Q: What does SevenNet-0 (machine-learned potential) give for a 2D slab of TaHfSe₂Te₂ (+2% uniaxial strain along the shortest lattice vector)?
A: The strain energy per atom is 1.408 meV per atom and the uniaxial membrane stress (negative in compression) is 0.560 N/m.

Q: What does PBEsol give for monoclinic Ga₃In₃N₄Sb₂ (No. 8) (under biaxial strain of +3% in the (100) plane, other dimensions fixed) (remark: doubtful)?
A: The strain energy per atom is 16.42 meV per atom.

Q: What does PBEsol give for Sb8Se3Te (P3m1) (-1.2% biaxial strain in the (0001) plane)?
A: The strain energy per atom is 1.683 meV per atom and the average of the two in-plane principal stresses (tension taken as positive) is -0.893 GPa.

Task: estimate the GFN1-xTB (tight binding) result for wurtzite GaN (No. 186) (ε_biax = -1.2% in the (112̄0) plane).
Answer: strain energy per atom 2.386 meV per atom and average of the two in-plane principal stresses (tension taken as positive) -2.487 GPa

Q: What does MEAM (force field) give for FeCoNi2 (Pmm2) (-1% biaxial strain in the (001) plane)?
A: The strain energy per atom is 2.082 meV per atom and the average of the two in-plane principal stresses (tension taken as positive) is -3.005 GPa.

Task: estimate the PET-OMat-S+D3(BJ) (machine-learned potential) result for WMo3S8 (Pmm2) (+2.4% biaxial strain in the (001) plane).
Answer: strain energy per atom 8.015 meV per atom and average of the two in-plane principal stresses (tension taken as positive) 2.846 GPa

Task: estimate the PBEsol+D3(BJ) result for tetragonal BeLiAs (No. 129) (under biaxial strain of +2.25% in the (110) plane, other dimensions fixed).
Answer: strain energy per atom 5.430 meV per atom and average of the two in-plane principal stresses (tension taken as positive) 2.722 GPa

Q: What does MACE-MPA-0 (machine-learned potential) give for tetragonal Nb₂LaKO₆ (No. 123) (ε_biax = -0.5% in the (100) plane)?
A: The strain energy per atom is 0.766 meV per atom and the average of the two in-plane principal stresses (tension taken as positive) is -1.848 GPa.